Calculated properties

monoclinic Ga5 In1 Se3 Te3 (space group Cm), +0.5% biaxial strain in the (001) plane; rev-vdW-DF2; cell volume per atom 29.0 Å3/atom